Relaxed structures from a DFT study of a C vacancy near the interface of SiO2 on the polar faces of 4H-SiC (model 3)

They can include metastable forms and reference structures, such as a clean host or a free molecule. Learned potentials proposed many of the starting structures, and made any amorphous part.

A periodic cell (C90H8O62Si119, charge -2), relaxed in HSE06:
279
Lattice="11.0972 0 0 -0.4268 11.089 0 -0.2774 0.1456 26.3739" pbc="T T T"
C 4.105 4.497 0.635
C 3.278 7.474 0.592
C 5.503 9.714 0.634
C 4.93 1.556 0.737
C 0.104 0.041 0.784
C 1.924 2.198 0.785
C 10.057 2.944 0.783
C 7.105 3.727 0.754
C 1.125 5.201 0.777
C 9.267 5.972 0.826
C 6.31 6.729 0.778
C 0.338 8.161 0.829
C 8.524 9.06 0.781
C 2.424 10.411 0.853
Si 7.357 10.71 1.045
Si 3.672 2.768 1.272
Si 5.845 4.988 1.326
Si 2.85 5.743 1.276
Si 5.043 8.018 1.28
Si 4.2 10.888 1.27
Si 9.744 1.129 1.36
Si 6.671 1.905 1.385
Si 0.666 3.469 1.364
Si 8.813 4.223 1.357
Si -0.125 6.453 1.389
Si 8.019 7.285 1.353
Si 2.034 8.662 1.373
Si 10.229 9.458 1.415
Si 1.646 0.544 1.643
C 3.711 2.789 3.201
C 5.849 5.013 3.219
C 2.882 5.754 3.193
C 8.013 7.252 3.244
C 5.017 7.984 3.192
C 7.195 10.242 3.196
C 4.176 10.913 3.21
C 9.757 1.309 3.295
C 6.7 2.063 3.285
C 0.739 3.519 3.261
C 8.844 4.259 3.253
C -0.105 6.476 3.277
C 2.045 8.685 3.272
C 10.179 9.453 3.304
C 1.623 0.565 3.44
Si 6.327 0.311 3.837
Si 5.429 3.288 3.843
Si 2.451 4.026 3.838
Si 7.569 5.513 3.839
Si 4.588 6.26 3.822
Si 6.741 8.526 3.79
Si 3.356 1.065 3.894
Si 0.317 1.815 3.938
Si 8.432 2.524 3.857
Si 10.555 4.753 3.875
Si 1.607 6.967 3.871
Si 9.72 7.728 3.878
Si 3.752 9.201 3.852
Si 0.768 9.907 3.947
Si 8.862 10.681 3.873
C 7.574 5.501 5.747
C 4.585 6.248 5.734
C 6.723 8.461 5.729
C 6.3 0.314 5.76
C 3.335 1.068 5.791
C 0.336 1.811 5.824
C 8.435 2.534 5.766
C 5.432 3.29 5.752
C 2.459 4.027 5.751
C 10.57 4.759 5.776
C 1.61 6.973 5.774
C 9.721 7.717 5.78
C 3.74 9.197 5.763
C 0.765 9.922 5.832
C 8.876 10.666 5.79
Si 6.718 2.042 6.348
Si 5.861 5.013 6.349
Si 1.619 0.573 6.41
Si 9.717 1.302 6.385
Si 3.739 2.798 6.375
Si 0.759 3.537 6.395
Si 8.858 4.265 6.359
Si 2.889 5.747 6.372
Si -0.098 6.487 6.386
Si 8.002 7.232 6.352
Si 5.023 7.967 6.355
Si 2.045 8.692 6.405
Si 10.144 9.438 6.411
Si 7.159 10.173 6.361
Si 4.179 10.915 6.382
C 6.718 2.037 8.245
C 5.862 5.009 8.246
C 1.609 0.57 8.314
C 9.718 1.299 8.273
C 3.731 2.791 8.265
C 0.762 3.535 8.292
C 8.871 4.269 8.251
C 2.884 5.745 8.274
C -0.089 6.495 8.287
C 8.014 7.225 8.252
C 5.013 7.955 8.261
C 2.038 8.693 8.306
C 10.149 9.437 8.314
C 7.158 10.159 8.266
C 4.163 10.909 8.276
Si 7.154 3.771 8.832
Si 10.99 0.075 8.93
Si 8.008 0.8 8.858
Si 5.003 1.553 8.87
Si 2.04 2.3 8.922
Si 10.146 3.022 8.874
Si 4.152 4.508 8.886
Si 1.181 5.26 8.912
Si 9.298 6.001 8.874
Si 6.31 6.734 8.861
Si 3.311 7.458 8.916
Si 0.332 8.214 8.943
Si 8.444 8.935 8.914
Si 5.448 9.676 8.88
Si 2.46 10.418 8.918
C 8.002 0.784 10.738
C 7.16 3.77 10.701
C 6.318 6.732 10.745
C -0.115 0.081 10.848
C 4.991 1.55 10.761
C 2.044 2.305 10.836
C 10.148 3.008 10.759
C 4.142 4.505 10.785
C 1.175 5.259 10.818
C 9.318 6 10.766
C 3.299 7.449 10.834
C 8.456 8.92 10.836
C 5.442 9.665 10.772
C 2.455 10.421 10.819
C 0.337 8.225 10.871
Si 6.72 2.036 11.274
Si 8.879 4.263 11.3
Si 5.873 5.002 11.294
Si 1.606 0.574 11.435
Si 9.665 1.308 11.421
Si 0.737 3.533 11.408
Si 8.023 7.174 11.427
Si 5.023 7.934 11.382
Si 7.154 10.153 11.379
Si 4.171 10.905 11.388
Si 3.76 2.794 11.466
Si 2.87 5.719 11.47
Si -0.088 6.494 11.46
Si 2.05 8.712 11.489
Si 10.148 9.453 11.508
C 6.714 2.011 13.088
C 8.906 4.271 13.124
C 5.855 5.003 13.112
C 1.606 0.606 13.322
C 0.707 3.536 13.293
C 5.027 7.895 13.259
C 7.139 10.123 13.258
C 4.191 10.897 13.277
C 9.608 1.318 13.353
C 2.861 5.693 13.435
C -0.064 6.504 13.386
C 8.028 7.12 13.355
C 2.082 8.739 13.431
C 3.795 2.797 13.454
C 10.154 9.476 13.472
Si 6.326 0.347 13.765
Si 0.237 1.812 13.833
Si 8.28 2.673 13.846
Si 4.631 6.153 13.849
Si 6.741 8.363 13.829
Si 3.36 1.037 13.917
Si 5.65 3.318 13.877
Si 10.509 4.776 13.883
Si 7.535 5.28 13.865
Si 2.388 3.929 14.034
Si 1.649 7.014 14.034
Si 9.712 7.7 14.005
Si 3.858 9.174 13.958
Si 8.777 10.675 13.988
Si 0.803 10.01 14.059
C 7.163 3.747 15.091
O 6.453 0.561 15.384
O 0.093 1.877 15.447
O 3.417 0.841 15.542
O 10.196 4.836 15.516
O 4.848 5.942 15.46
H 9.691 7.672 15.488
O 6.711 8.248 15.455
O 4.235 9.139 15.591
O 8.459 10.677 15.624
O 2.049 3.646 15.669
O 1.768 7.215 15.674
O 0.996 10.26 15.706
H 7.166 3.74 16.174
Si 7.111 11.096 16.442
Si 1.015 2.658 16.509
Si 5.557 8.731 16.478
Si 2.384 0.172 16.59
Si 10.506 4.883 17.099
Si 4.707 6.032 17.054
Si 1.856 6.76 17.223
O 1.704 1.459 17.328
O 6.305 9.937 17.261
O 7.916 1.181 17.46
O 0.004 3.432 17.503
O 0.585 5.87 17.479
O 3.173 5.882 17.476
O 5.228 7.512 17.488
O 5.481 4.816 17.757
O 2.68 10.513 17.808
O 9.327 5.477 18.038
O 1.812 7.83 18.43
Si 7.606 1.639 18.959
O 7.031 3.15 18.973
Si 5.706 4.055 19.166
Si 2.572 10.49 19.425
Si 9.621 6.223 19.48
O 10.509 7.598 19.459
O 4.455 3.12 19.59
O 6.52 0.664 19.664
Si 0.911 8.172 19.749
O 9.002 1.566 19.768
O 3.836 9.579 19.886
O 1.159 9.783 19.858
O 8.168 6.625 20.034
O 3.049 0.899 20.05
O 5.951 5.183 20.282
O 10.408 5.111 20.367
O 5.878 7.818 20.506
Si 3.832 2.145 20.742
Si 6.751 6.489 20.792
Si 4.782 8.899 21.017
O 1.371 7.563 21.18
Si 6.276 0.581 21.284
Si 9.082 1.589 21.385
O 5.011 1.509 21.642
O 2.903 3.023 21.715
O 5.604 10.127 21.685
O 9.543 3.054 21.828
Si 10.368 4.429 21.838
O 10.089 0.472 21.945
O 7.587 1.256 21.93
O 3.808 8.106 22.011
O 2.846 5.657 22.071
Si 2.494 7.223 22.31
O 7.039 6.239 22.358
O 0.722 4.173 22.461
Si 2.327 4.228 22.631
O 9.567 5.46 22.756
O 8.942 9.406 23.255
Si 8.171 5.84 23.442
Si 9.508 10.92 23.433
O 2.045 7.505 23.862
O -0.148 11.1 24.141
O 2.749 4.132 24.193
O 8.852 0.621 24.285
O 8.519 7.111 24.329
O 7.735 4.689 24.444
Si 8.13 8.651 24.452
O 5.686 11.125 24.452
O 6.532 8.732 24.559
O 3.993 8.985 24.63
O 5.28 3.974 24.682
O 4.103 6.317 24.764
O 7.217 2.251 24.963
Si 3.943 4.743 25.146
Si 3.201 7.651 25.071
Si 7.475 0.673 25.197
Si 5.339 9.706 25.177
Si 6.76 3.723 25.3
Si 0.827 0.412 25.607
O 1.357 1.99 25.75
O 8.774 9.234 25.789
O 1.762 10.579 25.809
H 4.721 1.684 26.017
H 9.8 3.108 26.06
H 0.791 5.346 26.053
H 9.032 6.129 26.11
H 6.067 6.872 26.058
H 0.047 8.326 26.108

A periodic cell (C90H8O62Si119, charge +1, net moment 1 μB), relaxed in HSE06:
279
Lattice="11.0972 0 0 -0.4268 11.089 0 -0.2774 0.1456 26.3739" pbc="T T T"
C 7.176 3.781 0.636
C 4.135 4.498 0.588
C 3.315 7.488 0.568
C 5.579 9.737 0.627
C 4.989 1.526 0.664
C 0.046 0.057 0.814
C 1.953 2.2 0.783
C 10.109 2.96 0.76
C 1.16 5.208 0.754
C 9.316 5.95 0.799
C 6.337 6.725 0.752
C 0.353 8.164 0.793
C 8.55 8.98 0.82
C 2.408 10.421 0.792
O 8.285 0.605 0.882
Si 3.717 2.774 1.255
Si 8.867 4.23 1.338
Si 5.856 4.979 1.302
Si 2.884 5.739 1.259
Si 5.058 7.976 1.278
Si 2.052 8.661 1.349
Si 4.192 10.901 1.261
Si 9.8 1.229 1.368
Si 6.477 2.279 1.447
Si 0.719 3.489 1.376
Si -0.089 6.45 1.38
Si 8.053 7.197 1.352
Si 10.261 9.434 1.438
Si 7.251 10.193 1.391
Si 1.654 0.551 1.65
C 9.748 1.279 3.244
C 6.742 2.027 3.249
C 3.724 2.769 3.174
C 8.862 4.237 3.224
C 5.88 5 3.19
C 2.903 5.738 3.168
C 8.037 7.223 3.231
C 5.031 7.966 3.174
C 2.06 8.675 3.24
C 7.187 10.169 3.24
C 4.182 10.901 3.177
C 0.752 3.506 3.252
C -0.083 6.463 3.257
C 10.194 9.427 3.301
C 1.634 0.547 3.43
Si 5.438 3.278 3.817
Si 2.469 4.012 3.837
Si 7.588 5.485 3.844
Si 4.603 6.234 3.819
Si 6.741 8.437 3.847
Si 6.316 0.298 3.851
Si 3.361 1.06 3.897
Si 0.333 1.8 3.933
Si 8.456 2.514 3.862
Si 10.574 4.743 3.875
Si 1.629 6.952 3.866
Si 9.743 7.698 3.891
Si 3.759 9.182 3.85
Si 8.897 10.653 3.901
Si 0.789 9.888 3.953
C 6.312 0.3 5.738
C 8.448 2.521 5.748
C 5.448 3.274 5.723
C 2.473 4.013 5.735
C 7.59 5.484 5.735
C 4.599 6.232 5.716
C 6.735 8.436 5.737
C 3.754 9.184 5.745
C 3.347 1.055 5.776
C 0.336 1.795 5.801
C 10.582 4.748 5.761
C 1.625 6.962 5.756
C 9.733 7.701 5.774
C 0.776 9.907 5.821
C 8.882 10.652 5.778
Si 5.875 4.996 6.349
Si 1.628 0.56 6.412
Si 9.726 1.292 6.395
Si 6.729 2.035 6.35
Si 3.754 2.787 6.373
Si 0.771 3.525 6.393
Si 8.874 4.253 6.365
Si 2.902 5.733 6.373
Si -0.081 6.473 6.391
Si 8.02 7.208 6.37
Si 5.027 7.947 6.367
Si 2.057 8.677 6.41
Si 10.159 9.42 6.421
Si 7.167 10.155 6.375
Si 4.185 10.901 6.386
C 6.729 2.027 8.23
C 8.882 4.258 8.241
C 5.872 4.997 8.233
C 8.025 7.212 8.25
C 1.618 0.561 8.301
C 9.728 1.288 8.263
C 3.743 2.781 8.252
C 0.773 3.523 8.277
C 2.895 5.734 8.262
C -0.077 6.484 8.278
C 5.021 7.943 8.254
C 2.049 8.683 8.296
C 10.158 9.427 8.306
C 7.167 10.148 8.258
C 4.175 10.899 8.264
Si 7.164 3.763 8.832
Si 11.001 0.066 8.933
Si 8.018 0.791 8.862
Si 5.013 1.545 8.87
Si 2.052 2.292 8.921
Si 10.158 3.012 8.876
Si 4.163 4.498 8.886
Si 1.193 5.249 8.912
Si 9.311 5.989 8.88
Si 6.319 6.722 8.865
Si 3.319 7.447 8.92
Si 0.343 8.204 8.946
Si 8.454 8.924 8.921
Si 5.456 9.665 8.884
Si 2.47 10.409 8.918
C 8.011 0.778 10.732
C 7.168 3.764 10.693
C 6.326 6.725 10.741
C -0.106 0.075 10.84
C 5.001 1.544 10.752
C 2.054 2.298 10.825
C 10.157 3.002 10.752
C 4.152 4.499 10.778
C 1.185 5.253 10.809
C 9.327 5.994 10.761
C 3.307 7.442 10.829
C 8.463 8.914 10.832
C 5.452 9.659 10.768
C 2.464 10.415 10.809
C 0.346 8.22 10.863
Si 6.729 2.031 11.274
Si 8.887 4.257 11.3
Si 5.881 4.996 11.297
Si 1.615 0.569 11.433
Si 9.674 1.303 11.423
Si 0.748 3.526 11.406
Si 8.03 7.168 11.431
Si 5.032 7.928 11.385
Si 7.163 10.148 11.384
Si 4.18 10.901 11.387
Si 3.769 2.789 11.464
Si 2.879 5.713 11.471
Si -0.079 6.489 11.458
Si 2.059 8.707 11.488
Si 10.156 9.448 11.511
C 6.723 2.011 13.084
C 8.913 4.269 13.12
C 5.861 5.002 13.113
C 1.614 0.603 13.315
C 9.617 1.317 13.349
C 0.717 3.533 13.286
C 5.035 7.895 13.259
C 7.148 10.124 13.261
C 4.199 10.897 13.271
C 3.803 2.795 13.445
C 2.869 5.692 13.432
C -0.057 6.502 13.376
C 8.033 7.119 13.357
C 2.088 8.736 13.424
C 10.159 9.474 13.471
Si 6.332 0.349 13.765
Si 0.247 1.81 13.83
Si 8.289 2.671 13.845
Si 6.747 8.364 13.834
Si 3.367 1.036 13.91
Si 5.656 3.316 13.875
Si 10.52 4.773 13.873
Si 7.542 5.278 13.865
Si 4.637 6.153 13.851
Si 2.397 3.928 14.03
Si 1.651 7.012 14.027
Si 9.719 7.697 14.005
Si 3.862 9.175 13.952
Si 8.785 10.678 13.991
Si 0.81 10.007 14.053
C 7.169 3.746 15.089
O 6.461 0.577 15.385
O 0.105 1.877 15.444
O 3.424 0.845 15.535
O 10.214 4.834 15.507
O 4.851 5.95 15.467
H 9.702 7.666 15.488
O 6.714 8.268 15.462
O 4.233 9.155 15.585
O 8.467 10.7 15.633
O 2.06 3.65 15.666
O 1.75 7.215 15.67
O 1.002 10.258 15.701
H 7.172 3.747 16.174
Si 7.113 11.101 16.439
Si 1.028 2.659 16.502
Si 5.553 8.753 16.474
Si 2.386 0.176 16.574
Si 10.515 4.878 17.085
Si 4.687 6.071 17.053
Si 1.838 6.774 17.219
O 1.713 1.46 17.327
O 6.298 9.958 17.27
O 7.9 1.178 17.499
O 0.02 3.435 17.503
O 0.565 5.89 17.504
O 3.157 5.903 17.481
O 5.206 7.546 17.494
O 5.462 4.882 17.808
O 2.683 10.52 17.804
O 9.317 5.448 18.026
O 1.799 7.849 18.433
Si 7.536 1.686 18.949
O 6.951 3.173 19.001
Si 5.654 4.121 19.204
Si 9.606 6.219 19.442
Si 2.527 10.511 19.405
O 10.491 7.592 19.465
O 4.408 3.179 19.64
O 6.521 0.688 19.744
Si 0.884 8.193 19.731
O 1.117 9.809 19.846
O 8.878 1.655 19.861
O 3.799 9.628 19.923
O 3.014 0.922 20.045
O 8.151 6.635 19.989
O 10.358 5.097 20.372
O 5.945 5.207 20.363
O 5.87 7.87 20.47
Si 3.752 2.18 20.735
Si 6.752 6.548 20.768
Si 4.74 8.892 21.004
O 1.341 7.621 21.19
Si 6.132 0.563 21.291
Si 9.005 1.725 21.432
O 4.934 1.538 21.673
O 2.824 3.02 21.736
O 5.539 10.129 21.742
Si 10.324 4.497 21.862
O 9.975 0.61 22.019
O 9.349 3.183 21.951
O 3.812 8.072 22.017
O 2.745 5.662 22.072
O 7.462 1.23 22.176
Si 2.457 7.241 22.297
O 7.091 6.426 22.352
O 0.646 4.124 22.499
Si 2.258 4.232 22.637
O 9.615 5.593 22.778
O 8.78 9.554 23.282
Si 8.212 5.998 23.419
Si 9.272 11.076 23.497
O 2.068 7.549 23.87
Si 7.585 0.952 24.005
O 2.746 4.155 24.188
O -0.009 0.203 24.253
O 7.708 4.87 24.418
O 8.614 7.223 24.371
O 5.869 11.155 24.413
O 6.481 8.691 24.52
Si 8.082 8.704 24.475
O 7.441 2.384 24.649
O 5.294 3.934 24.637
O 4.151 6.344 24.732
O 3.994 9.085 24.679
Si 3.238 7.677 25.044
Si 3.965 4.76 25.101
Si 5.393 9.736 25.143
Si 6.811 3.79 25.182
Si 0.756 0.476 25.638
O 1.321 2.028 25.755
O 8.587 9.441 25.804
O 1.678 10.613 25.761
H 4.771 1.662 25.946
H 9.882 3.125 26.038
H 0.819 5.338 26.031
H 6.087 6.859 26.032
H 9.075 6.107 26.085
H 0.054 8.326 26.07
